manganese tetraboride (Pnnm, orthorhombic), (100) in-plane biaxial strain of +2% / MS0 / density of electronic states g(E) within roughly 0.2 eV on either side of the Fermi level: 0.096 states/eV per atom / spin polarization near the Fermi level: -14.77 % / max. atomic spin moment m_s: 0.656 μ_B
Al5 Ni1 Pt1 Ru3 (P4mm, tetragonal), applied [001]–[100] shear of +1.5% / DFT (PBEsol) / density of electronic states g(E) within roughly 0.2 eV on either side of the Fermi level: 0.434 states/eV per atom / strain energy E_s: 1.030 meV atom⁻¹ / shear stress τ: 1.687 GPa
Au1 Fe4 Mo1 (F-43m, cubic) / DFT (PBEsol) (remark: doubtful) / density of electronic states g(E) within roughly 0.2 eV on either side of the Fermi level: 0.857 states/eV per atom / spin polarization near the Fermi level: -14.67 % / max. atomic spin moment m_s: 1.737 μ_B
Rh2 Ta1 V5 (P-4m2, tetragonal), (001) in-plane biaxial strain of -2% / DFT (PBEsol) (remark: doubtful: the average over energy may be far from the value at the Fermi level itself, and can even change the other way) / density of electronic states g(E) within roughly 0.2 eV on either side of the Fermi level: 0.820 states/eV per atom
Cs3 In3 P2 (R-3m, rhombohedral) / DFT (LDA) / density of electronic states g(E) within roughly 0.2 eV on either side of the Fermi level: 1.163 states/eV per atom
Ba1 F1 P1 Ru1 (P4/nmm, tetragonal) / HSEsol / density of electronic states g(E) within roughly 0.2 eV on either side of the Fermi level: 0.129 states/eV per atom
B2 Hf1 Nb1 (Amm2, orthorhombic) / OFR2 / density of electronic states g(E) within roughly 0.2 eV on either side of the Fermi level: 0.344 states/eV per atom / average Fermi velocity: 5.221 10⁵ m/s
Nb3Al2Mo4 (P-3m1), -4.5% uniaxial strain along [1-100] / DFT (r2SCAN) / density of electronic states g(E) within roughly 0.2 eV on either side of the Fermi level: 0.570 states/eV per atom / strain energy E_s: 20.23 meV atom⁻¹ / axial stress under uniaxial loading (tensile positive): -9.113 GPa
L12 TaCo3 (Pm-3m, cubic), +3% [111] uniaxial strain / DFT (PBEsol) / density of electronic states g(E) within roughly 0.2 eV on either side of the Fermi level: 1.043 states/eV per atom / average Fermi velocity: 2.433 10⁵ m/s / strain energy E_s: 14.15 meV atom⁻¹ / axial stress under uniaxial loading (tensile positive): 12.93 GPa
N1 Sn1 Y3 (Pm-3m, cubic) / DFT (PBEsol) (remark: doubtful: two programs disagree under PBEsol) / density of electronic states g(E) within roughly 0.2 eV on either side of the Fermi level: 0.561 states/eV per atom
A7 phosphorus (R-3m, rhombohedral), -3% (0001) biaxial strain, out-of-plane dimension fixed / r²SCAN+rVV10 / density of electronic states g(E) within roughly 0.2 eV on either side of the Fermi level: 0.180 states/eV per atom / average Fermi velocity: 7.429 10⁵ m/s / strain energy E_s: 23.48 meV atom⁻¹ / avg. in-plane stress (+ = tension): -8.285 GPa
Mg4Pt2PdIn (R-3m) / DFT (PBEsol) / density of electronic states g(E) within roughly 0.2 eV on either side of the Fermi level: 0.274 states/eV per atom / G_VRH: 34.22 GPa / Hill-averaged Young's modulus: 92.12 GPa / elastic stiffness constant C11: 171.1 GPa / elastic stiffness constant C12: 77.51 GPa / elastic stiffness constant C13: 54.51 GPa
Mn2 Sn2 Yb1 (I4/mmm, tetragonal), keeping the YbMn2Ge2 lattice / MS-B86bl (remark: 4f moments left out) / density of electronic states g(E) within roughly 0.2 eV on either side of the Fermi level: 0.509 states/eV per atom / spin polarization near the Fermi level: -35.03 % / max. atomic spin moment m_s: 2.390 μ_B
Si5 Zn1 (Cmmm, orthorhombic) / DFT (r2SCAN) / density of electronic states g(E) within roughly 0.2 eV on either side of the Fermi level: 0.376 states/eV per atom
BaPbTa2O6 (P4/mmm), +2% biaxial strain in the (001) plane, other dimensions held / WC / density of electronic states g(E) within roughly 0.2 eV on either side of the Fermi level: 0.363 states/eV per atom
Pd5 Ru4 (I4/mmm, tetragonal) / GAM / density of electronic states g(E) within roughly 0.2 eV on either side of the Fermi level: 1.588 states/eV per atom